First-principles data

compound & space group & case & method & remark & result \\
\hline
Mn2Co4AlGe & P4/mmm & - & PBEsol & - & density of states N(E) averaged over approximately EF ± 0.2 eV 0.403 states/eV per atom; spin polarization around the Fermi energy 93.84 %; max. atomic spin moment ms 2.806 Bohr magnetons \\
AuZn2 & Immm & - & r2SCAN & - & density of states N(E) averaged over approximately EF ± 0.2 eV 0.248 states/eV per atom; ⟨vF⟩ 12.58 10⁵ m/s \\
BaLaTi2N5 & P4/mmm & - & SCAN & - & density of states N(E) averaged over approximately EF ± 0.2 eV 0.592 states/eV per atom \\
Co3AgAl4 & P3m1 & on the lattice of Co3CuAl4 & rVV10 & - & density of states N(E) averaged over approximately EF ± 0.2 eV 0.808 states/eV per atom; spin polarization around the Fermi energy -36.20 %; arithmetic mean of the Voigt and Reuss shear moduli 52.17 GPa; Young's modulus (Voigt–Reuss–Hill average) 140.4 GPa; C11 229.0 GPa; C12 133.2 GPa \\
Fe2PtNi5 & Cmmm & +0.5% biaxial strain parallel to (001) & WC & - & density of states N(E) averaged over approximately EF ± 0.2 eV 0.730 states/eV per atom; spin polarization around the Fermi energy -58.03 %; max. atomic spin moment ms 2.900 Bohr magnetons \\
PuPt2Si2 & P4/nmm & +1% biaxial strain parallel to (001) & PBEsol & not the ground state & density of states N(E) averaged over approximately EF ± 0.2 eV 2.222 states/eV per atom; spin polarization around the Fermi energy 78.99 %; max. atomic spin moment ms 4.945 Bohr magnetons; strain energy per atom 1.779 meV atom⁻¹; mean in-plane stress (negative in compression) 1.641 GPa \\
Ti3AuIn2 & P4/mmm & - & r2SCAN+SOC & - & density of states N(E) averaged over approximately EF ± 0.2 eV 0.889 states/eV per atom \\
Ti2Nb3Co5 & P4/mmm & - & HSE06 & - & density of states N(E) averaged over approximately EF ± 0.2 eV 0.486 states/eV per atom \\
CeIrAl4Ga2 & P4/mmm & +2.25% shear strain between [110] and [001] & PBEsol & - & density of states N(E) averaged over approximately EF ± 0.2 eV 0.905 states/eV per atom; strain energy per atom 1.918 meV atom⁻¹; σ_shear 1.518 GPa \\
NbNi2 & I4/mmm & - & r2SCAN & - & density of states N(E) averaged over approximately EF ± 0.2 eV 0.485 states/eV per atom; ⟨vF⟩ 3.936 10⁵ m/s; arithmetic mean of the Voigt and Reuss shear moduli 71.88 GPa; Young's modulus (Voigt–Reuss–Hill average) 194.2 GPa; C11 270.0 GPa; C12 220.4 GPa \\
NbV2As & Cmcm & on the lattice of NbV2P & PBEsol & - & density of states N(E) averaged over approximately EF ± 0.2 eV 0.666 states/eV per atom \\
hexagonal PdTe & - & under +1.12% shear between [1-100] and [0001] & vdW-DF2 & - & density of states N(E) averaged over approximately EF ± 0.2 eV 0.518 states/eV per atom; ⟨vF⟩ 5.676 10⁵ m/s \\
Sc4ZrCd5 & P4/mmm & same cell size and shape as Sc4ZrZn5 & BEEF-vdW & - & density of states N(E) averaged over approximately EF ± 0.2 eV 1.124 states/eV per atom \\
URhGa5 & P4/mmm & +1.6% uniaxial strain along [100] & PBEsol & - & density of states N(E) averaged over approximately EF ± 0.2 eV 0.631 states/eV per atom; strain energy per atom 2.753 meV atom⁻¹; uniaxial stress (+ tensile, − compressive) 3.120 GPa \\
Cu2Te2Se & C2/m & same cell size and shape as Ag2Te2Se & BEEF-vdW & - & density of states N(E) averaged over approximately EF ± 0.2 eV 0.763 states/eV per atom \\
TaIrCo4 & F-43m & +1.5% biaxial strain parallel to (001) & PBEsol & - & density of states N(E) averaged over approximately EF ± 0.2 eV 1.614 states/eV per atom; spin polarization around the Fermi energy -59.54 %; max. atomic spin moment ms 1.306 Bohr magnetons; element-resolved orbital moment for the most magnetic element 0.054 Bohr magnetons; strain energy per atom 6.502 meV atom⁻¹; mean in-plane stress (negative in compression) 5.957 GPa \\
WC-type MoP & - & -1% biaxial strain parallel to (11-20) & LDA & - & density of states N(E) averaged over approximately EF ± 0.2 eV 0.411 states/eV per atom; ⟨vF⟩ 5.978 10⁵ m/s \\
MoPt3 & Pm-3m & -0.75% biaxial strain parallel to (001) & PBEsol & - & density of states N(E) averaged over approximately EF ± 0.2 eV 1.154 states/eV per atom; ⟨vF⟩ 3.005 10⁵ m/s; spin polarization around the Fermi energy 12.63 %; max. atomic spin moment ms 1.159 Bohr magnetons; strain energy per atom 1.981 meV atom⁻¹; mean in-plane stress (negative in compression) -2.629 GPa \\
Ag2CuIn2 & C2/m & - & OFR2 & - & density of states N(E) averaged over approximately EF ± 0.2 eV 0.290 states/eV per atom \\
Sr4Zn3Si & Pmm2 & - & PBEsol & - & density of states N(E) averaged over approximately EF ± 0.2 eV 0.755 states/eV per atom \\
Sc5PSe4 & I4/m & - & HSE06 & - & density of states N(E) averaged over approximately EF ± 0.2 eV 0.303 states/eV per atom \\
HfVS3Te & P3m1 & - & HSE06 & - & density of states N(E) averaged over approximately EF ± 0.2 eV 0.138 states/eV per atom; spin polarization around the Fermi energy 51.39 %; max. atomic spin moment ms 1.736 Bohr magnetons \\
BaMgCu2P2 & P-3m1 & -1.5% biaxial strain parallel to (10-10) & HSE06 & - & density of states N(E) averaged over approximately EF ± 0.2 eV 0.025 states/eV per atom \\
Pd2Sn3 & P63/mmc & - & r2SCAN & - & density of states N(E) averaged over approximately EF ± 0.2 eV 0.311 states/eV per atom \\